formula	system	functional	remark	result
amorphous In-Zn oxide (In:Zn = 2:1)	In atom (bonded to 6 O; 3.00 Å from the defect) at an O vacancy with one H 3.1 Å away (charge -1; as H on metal; the missing O was bonded to 3 In; the metals nearest to the vacant site are In at 1.5 Å, In at 2.1 Å, In at 2.4 Å, Zn at 2.4 Å and In at 3.6 Å)	HSE06 on r²SCAN geometries	such values missed their lab check, which had only other elements; a learned potential made the glass; it may ionize in a larger cell; metals trap two of the electrons, and in HSE06 such forms are almost never as stable as charge +1; includes a lasting rearrangement of the glass	¹¹⁵In quadrupole coupling C_Q (eQV_zz/h) -218 MHz
amorphous In-Ga-O with In:Ga = 2:1	In atom (bonded to 5 O; to 6 O without the defect; 2.58 Å from the defect) at an O vacancy holding one H (charge +1; as H on metal; the missing O was bonded to 2 In and 1 Ga; nearest metals Ga at 1.9 Å, In at 2.3 Å, In at 2.6 Å, In at 3.2 Å and In at 3.4 Å)	LAK on r²SCAN geometries	such values missed their lab check, which had only other elements; a learned potential made the glass; the sign means little, as η is near 1	¹¹⁵In quadrupole coupling C_Q (eQV_zz/h) 194 MHz
amorphous mixed oxide of indium, gallium and zinc in the atomic proportions 5:1:3	In atom (bonded to 6 O; 3.82 Å from the defect) at an O vacancy with one H 2.5 Å away (charge -1; as H on metal; the missing O was bonded to 3 In and 1 Zn; the metals nearest to the vacant site are In at 1.6 Å, In at 1.8 Å, Zn at 2.7 Å, In at 2.7 Å and In at 3.3 Å)	HSE06 on r²SCAN geometries	such values missed their lab check, which had only other elements; a learned potential made the glass; metals trap two of the electrons, and in HSE06 such forms are almost never as stable as charge +1	¹¹⁵In quadrupole coupling C_Q (eQV_zz/h) -42 MHz
amorphous mixed oxide of indium, gallium and zinc in the atomic proportions 2:1:2	In atom (with a share of the trapped electrons; neighbours O at 2.08, 2.12 and 2.13 Å; nearest metal Ga at 2.65 Å; 2.03 Å from the defect) at an O vacancy holding one H (charge -1; as H on metal; the missing O was bonded to 1 In, 1 Ga and 1 Zn; nearest metals Ga at 1.5 Å, Zn at 1.9 Å, In at 2.0 Å, Zn at 3.4 Å and Zn at 3.7 Å)	LAK on r²SCAN geometries	such values missed their lab check, which had only other elements; a learned potential made the glass; it may ionize in a larger cell; metals trap two of the electrons, and in HSE06 such forms are almost never as stable as charge +1	¹¹⁵In quadrupole coupling C_Q (eQV_zz/h) -329 MHz; quadrupolar asymmetry parameter η$_{Q}$ 0.13
amorphous In-Zn-O with In:Zn = 5:1	In atom (neighbours O at 2.02, 2.08, 2.13, 2.14 and 2.27 Å; nearest metal Zn at 3.02 Å; 1.92 Å from the defect) at an O vacancy (charge +2; the missing O was bonded to 3 In; nearest metals In at 1.9 Å, In at 2.1 Å, In at 3.0 Å, In at 3.6 Å and In at 3.7 Å)	LAK on r²SCAN geometries	such values missed their lab check, which had only other elements; a learned potential made the glass; includes a lasting rearrangement of the glass	¹¹⁵In quadrupole coupling C_Q (eQV_zz/h) -197 MHz; quadrupolar asymmetry parameter η$_{Q}$ 0.53
amorphous mixed oxide of indium, gallium and zinc in the atomic proportions 10:1:1	In atom (bonded to 6 O at 2.07 to 2.39 Å), quenched, defect-free, sample ID 5	HSE06 on r²SCAN geometries	such values missed their lab check, which had only other elements; a learned potential made the glass	¹¹⁵In quadrupole coupling C_Q (eQV_zz/h) -139 MHz
amorphous In-Ga-O with In:Ga = 3:1	In atom (bonded to 5 O; 2.57 Å from the defect) at an O vacancy (charge +2; the missing O was bonded to 3 In; nearest metals In at 2.5 Å, In at 2.6 Å, In at 2.9 Å, Ga at 3.1 Å and In at 3.2 Å)	r2SCAN	such values missed their lab check, which had only other elements; a learned potential made the glass; includes a lasting rearrangement of the glass	¹¹⁵In quadrupole coupling C_Q (eQV_zz/h) 117 MHz; quadrupolar asymmetry parameter η$_{Q}$ 0.64
amorphous mixed oxide of indium, gallium and zinc in the atomic proportions 2:1:3	In atom (bonded to 4 O and 1 H; to 4 O without the defect; 1.96 Å from the defect) at interstitial H (charge -1; as H on metal; nearest metals In at 1.9 Å, In at 2.0 Å, In at 3.0 Å, Zn at 3.5 Å and Zn at 3.6 Å)	r2SCAN	such values missed their lab check, which had only other elements; a learned potential made the glass; usually not the lowest form at this charge; includes a lasting rearrangement of the glass	¹¹⁵In quadrupole coupling C_Q (eQV_zz/h) -174 MHz; quadrupolar asymmetry parameter η$_{Q}$ 0.32
amorphous mixed oxide of indium, gallium and zinc in the atomic proportions 1:4:1	In atom (bonded to 6 O; 2.71 Å from the defect) at interstitial H (charge -1; as a hydroxyl; nearest metals Ga at 2.5 Å, Zn at 2.7 Å, In at 2.7 Å, Ga at 3.0 Å and In at 3.0 Å)	HSE06 on r²SCAN geometries	such values missed their lab check, which had only other elements; a learned potential made the glass; it may ionize in a larger cell; metals trap two of the electrons, and in HSE06 such forms are almost never as stable as charge +1; includes a lasting rearrangement of the glass	¹¹⁵In quadrupole coupling C_Q (eQV_zz/h) 141 MHz
amorphous mixed oxide of indium, gallium and zinc in the atomic proportions 3:1:1	In atom (bonded to 6 O; 3.66 Å from the defect) at an O vacancy with one H 2.9 Å away (charge -1; as H on metal; the missing O was bonded to 2 In, 1 Ga and 1 Zn; the metals nearest to the vacant site are Ga at 1.4 Å, In at 2.0 Å, In at 2.2 Å, Zn at 2.4 Å and Ga at 3.2 Å)	HSE06 on r²SCAN geometries	such values missed their lab check, which had only other elements; a learned potential made the glass; the structure isn't a minimum in HSE06; it may ionize in a larger cell; metals trap two of the electrons, and in HSE06 such forms are almost never as stable as charge +1	¹¹⁵In quadrupole coupling C_Q (eQV_zz/h) 271 MHz
amorphous In-Ga oxide (In:Ga = 1:2)	In atom (bonded to 5 O at 2.07 to 2.39 Å), defect-free, quenched sample 4	r2SCAN	such values missed their lab check, which had only other elements; a learned potential made the glass; the sign means little, as η is near 1	¹¹⁵In quadrupole coupling C_Q (eQV_zz/h) 132 MHz; quadrupolar asymmetry parameter η$_{Q}$ 0.94
amorphous mixed oxide of indium, gallium and zinc in the atomic proportions 3:2:1	In atom (bonded to 5 O; to 6 O without the defect; 2.37 Å from the defect) at an O vacancy (charge 0; the missing O was bonded to 2 In and 2 Ga; nearest metals Ga at 1.7 Å, Ga at 1.8 Å, In at 2.0 Å, In at 2.4 Å and In at 3.5 Å)	HSE06 on r²SCAN geometries	such values missed their lab check, which had only other elements; a learned potential made the glass; includes a lasting rearrangement of the glass	¹¹⁵In quadrupole coupling C_Q (eQV_zz/h) -184 MHz